Relaxed structures from a DFT study of Pt(MeCp)Me3 adsorbed on bare W(110)

They can include metastable forms and reference structures, such as a clean host or a free molecule. Learned potentials proposed many of the starting structures, and made any amorphous part.

A slab (C9H16PtW64), relaxed in r2SCAN+rVV10 with the first 32 atoms held:
90
Lattice="10.9511 0 0 -3.6504 10.3248 0 0 0 28" pbc="T T F"
W 0.913 1.291 5
W 3.65 1.291 5
W 6.388 1.291 5
W 9.126 1.291 5
W 0 3.872 5
W 2.738 3.872 5
W 5.476 3.872 5
W 8.213 3.872 5
W -0.913 6.453 5
W 1.825 6.453 5
W 4.563 6.453 5
W 7.301 6.453 5
W -1.825 9.034 5
W 0.913 9.034 5
W 3.65 9.034 5
W 6.388 9.034 5
W 0 0 7.235
W 2.738 0 7.235
W 5.476 0 7.235
W 8.213 0 7.235
W -0.913 2.581 7.235
W 1.825 2.581 7.235
W 4.563 2.581 7.235
W 7.301 2.581 7.235
W -1.825 5.162 7.235
W 0.913 5.162 7.235
W 3.65 5.162 7.235
W 6.388 5.162 7.235
W -2.738 7.744 7.235
W 0 7.744 7.235
W 2.738 7.744 7.235
W 5.476 7.744 7.235
W 0.904 1.28 9.466
W 3.635 1.305 9.492
W 6.377 1.298 9.464
W 9.11 1.299 9.47
W 0.015 3.86 9.498
W 2.734 3.876 9.488
W 5.456 3.884 9.491
W 8.21 3.872 9.467
W -0.906 6.444 9.467
W 1.836 6.445 9.496
W 4.558 6.465 9.456
W 7.294 6.459 9.48
W -1.814 9.023 9.464
W 0.924 9.024 9.477
W 3.663 9.046 9.478
W 6.394 9.049 9.458
W 5.452 0.021 11.618
W 8.192 0.033 11.631
W 7.26 2.598 11.628
W 9.998 2.577 11.624
W -1.824 5.158 11.636
W 6.428 5.153 11.642
W -2.713 7.733 11.625
W 0.002 7.702 11.635
W -0.905 10.281 11.617
W 7.286 10.306 11.572
W 4.546 2.592 11.677
W 0.898 5.132 11.671
W 3.667 5.199 11.743
W 2.724 7.779 11.741
W 5.5 7.76 11.706
W 1.774 2.524 11.772
H 1.373 1.388 13.36
C 5.282 6.113 13.463
Pt 2.772 3.883 13.797
H 6.083 5.43 13.827
C 5.509 7.539 13.83
C 3.17 7.13 13.853
C 4.201 8.166 13.884
C 3.864 5.792 13.999
H 4.597 10.322 14.046
C 1.708 2.121 14.191
H 2.252 7.291 14.412
H 6.334 7.862 14.453
C 4.02 9.508 14.529
H 2.975 9.813 14.563
H 0.774 2.331 14.714
H 2.337 1.458 14.79
H 4.405 2.072 14.921
H 5.111 3.685 15.133
H 0.584 4.741 15.076
H 4.017 5.563 15.056
C 4.188 3.107 15.191
C 1.605 4.596 15.434
H 4.41 9.469 15.554
H 1.998 5.54 15.809
H 3.783 3.147 16.203
H 1.612 3.862 16.239

A slab (C9H16PtW64), relaxed in rev-vdW-DF2 with the first 32 atoms held:
90
Lattice="10.9873 0 0 -3.6624 10.3589 0 0 0 28.0924" pbc="T T F"
W 0.916 1.295 5.016
W 3.662 1.295 5.016
W 6.409 1.295 5.016
W 9.156 1.295 5.016
W 0 3.885 5.016
W 2.747 3.885 5.016
W 5.494 3.885 5.016
W 8.24 3.885 5.016
W -0.916 6.474 5.016
W 1.831 6.474 5.016
W 4.578 6.474 5.016
W 7.325 6.474 5.016
W -1.831 9.064 5.016
W 0.916 9.064 5.016
W 3.662 9.064 5.016
W 6.409 9.064 5.016
W 0 0 7.259
W 2.747 0 7.259
W 5.494 0 7.259
W 8.24 0 7.259
W -0.916 2.59 7.259
W 1.831 2.59 7.259
W 4.578 2.59 7.259
W 7.325 2.59 7.259
W -1.831 5.179 7.259
W 0.916 5.179 7.259
W 3.662 5.179 7.259
W 6.409 5.179 7.259
W -2.747 7.77 7.259
W 0 7.77 7.259
W 2.747 7.77 7.259
W 5.494 7.77 7.259
W 0.907 1.284 9.493
W 3.648 1.309 9.519
W 6.396 1.302 9.493
W 9.139 1.303 9.498
W 0.015 3.872 9.525
W 2.742 3.888 9.517
W 5.475 3.896 9.52
W 8.237 3.886 9.496
W -0.908 6.464 9.496
W 1.842 6.467 9.524
W 4.574 6.487 9.483
W 7.317 6.481 9.508
W -1.82 9.051 9.491
W 0.929 9.053 9.506
W 3.674 9.075 9.505
W 6.416 9.079 9.485
W -0.91 10.312 11.645
W 7.309 10.339 11.611
W 5.476 0.019 11.654
W 8.223 0.039 11.655
W 4.56 2.598 11.71
W 7.284 2.609 11.665
W 10.03 2.585 11.656
W 0.901 5.149 11.706
W -1.829 5.177 11.671
W 6.449 5.172 11.675
W 0.006 7.726 11.67
W -2.719 7.762 11.654
W 5.513 7.79 11.735
W 1.779 2.527 11.804
W 3.676 5.213 11.768
W 2.731 7.804 11.772
H 1.358 1.405 13.415
C 5.308 6.138 13.508
Pt 2.773 3.901 13.84
H 6.111 5.445 13.874
C 3.193 7.164 13.908
C 5.532 7.564 13.888
C 3.884 5.816 14.031
C 4.23 8.187 13.988
C 1.676 2.151 14.246
H 4.65 10.335 14.179
H 2.261 7.319 14.462
H 6.395 7.903 14.462
C 4.043 9.526 14.641
H 2.992 9.845 14.64
H 0.728 2.383 14.75
H 2.291 1.489 14.873
H 4.388 2.063 14.987
H 0.574 4.787 15.113
H 4.032 5.573 15.097
H 5.122 3.68 15.189
C 4.184 3.11 15.25
C 1.6 4.636 15.478
H 4.391 9.463 15.689
H 2.006 5.586 15.848
H 3.772 3.167 16.268
H 1.602 3.901 16.293

A slab (C9H16PtW64), relaxed in vdW-DF2 with the first 32 atoms held:
90
Lattice="11.2424 0 0 -3.7475 10.5994 0 0 0 28.7448" pbc="T T F"
W 0.937 1.325 5.133
W 3.747 1.325 5.133
W 6.558 1.325 5.133
W 9.369 1.325 5.133
W 0 3.975 5.133
W 2.811 3.975 5.133
W 5.622 3.975 5.133
W 8.431 3.975 5.133
W -0.937 6.625 5.133
W 1.873 6.625 5.133
W 4.684 6.625 5.133
W 7.495 6.625 5.133
W -1.874 9.274 5.133
W 0.937 9.274 5.133
W 3.747 9.274 5.133
W 6.558 9.274 5.133
W 0 0 7.428
W 2.811 0 7.428
W 5.622 0 7.428
W 8.431 0 7.428
W -0.937 2.65 7.428
W 1.873 2.65 7.428
W 4.684 2.65 7.428
W 7.495 2.65 7.428
W -1.874 5.299 7.428
W 0.937 5.299 7.428
W 3.747 5.299 7.428
W 6.558 5.299 7.428
W -2.811 7.95 7.428
W 0 7.95 7.428
W 2.811 7.95 7.428
W 5.622 7.95 7.428
W 0.928 1.313 9.71
W 3.742 1.329 9.728
W 6.549 1.332 9.716
W 9.358 1.333 9.723
W 0.002 3.97 9.735
W 2.8 3.962 9.736
W 5.601 3.989 9.748
W 8.422 3.981 9.721
W -0.929 6.619 9.718
W 4.675 6.632 9.737
W 7.48 6.634 9.737
W -1.864 9.269 9.717
W 0.956 9.26 9.728
W 3.764 9.274 9.738
W 6.564 9.284 9.712
W 1.89 6.613 9.753
W 0 0.006 11.906
W 5.619 0.019 11.927
W 8.437 0.047 11.911
W 7.461 2.679 11.938
W 10.287 2.65 11.931
W 9.365 5.303 11.94
W 0.013 7.912 11.94
W -2.78 7.959 11.922
W -0.934 10.581 11.918
W 1.849 2.619 11.985
W 4.676 2.659 11.978
W 0.915 5.271 11.973
W 6.593 5.308 11.961
W 5.663 7.984 12.049
W 3.736 5.299 12.089
W 2.775 7.998 12.055
C 5.429 6.35 13.964
Pt 2.695 3.75 14.257
H 6.189 5.646 14.331
C 3.963 6.01 14.262
C 3.295 7.375 14.349
C 5.607 7.776 14.352
C 4.322 8.344 14.599
H 2.277 1.102 14.822
H 0.703 1.952 14.845
H 2.335 7.479 14.842
H 6.518 8.175 14.776
H 4.797 10.445 14.925
C 1.747 1.996 15.143
H 3.902 5.492 15.226
H 3.085 10.035 15.151
C 4.105 9.673 15.277
H 5.187 3.584 15.409
H 4.428 1.97 15.474
H 1.316 5.737 15.534
C 4.272 3.036 15.628
H 0.374 4.232 15.664
C 1.366 4.67 15.743
H 1.828 2.113 16.222
H 4.29 9.54 16.35
H 3.935 3.23 16.647
H 1.786 4.489 16.733
